When TiTe3 in P21/m is calculated with rVV10, the density of states N(E) averaged over approximately E_F ± 0.4 eV is 0.418 states/eV per atom, the G_VRH is 13.19 GPa, the Hill Young's modulus E_H is 35.24 GPa, the frequency of the highest optical mode at Γ in the computed cell is 237.1 cm^-1 and the Poisson's ratio from the Hill-averaged bulk and shear moduli is 0.336. When Ga5InCa4Si2 in No. 44 is calculated with r2SCAN+D3(BJ)-ATM, the density of states N(E) averaged over approximately E_F ± 0.4 eV is 0.342 states/eV per atom.